Computed values

With DFT-PBEsol, we obtain for Mg4In8SbAs3 (#8) (remark: doubtful: the cell and its end members may not have kept one structure) a ΔE_mix vs. Cm MgIn2Sb and Cm MgIn2As of 3.431 meV/atom.